DFT results

When an O atom (bonded to 2 In and 2 Ga; 3.64 Å from the defect) at interstitial H (charge +1; as a hydroxyl; nearest metals Ga at 2.3 Å, Ga at 2.4 Å, In at 2.5 Å, Ga at 3.0 Å and In at 3.0 Å) in amorphous indium-gallium oxide (1:2 In:Ga) is calculated with DFT (r2SCAN) (remark: not checked against measurements; a learned potential made the glass; without the cell's charged background, about 0.2 eV higher per unit of positive charge; with the core hole its sign may differ), the initial-state O 1s binding-energy shift (relative to its element's mean in the defect-free film) is 0.28 eV and the initial-state O 1s binding-energy shift (relative to the same atom without the defect) is 0.31 eV. When an O–Se defect pair (O(As)–Se(As)) in zincblende GaAs (F-43m, No. 216) (charge +1, spin 1/2, about Cs symmetry, nucleus: As with 4 Ga at 2.45 to 2.46 Å, 6.22 Å from the atom with the most spin, mean of 2 alike) is calculated with hybrid DFT (HSE06) (remark: this charge is never the stable one; the isotropic part lacks core polarization; in a test radical the isotropic part was over 25% off the all-electron value), the principal ⁷⁵As hyperfine value (smallest in size) is 35.8 MHz, the principal ⁷⁵As hyperfine value (middle in size) is 37.0 MHz and the principal ⁷⁵As hyperfine value (largest in size) is 55.1 MHz.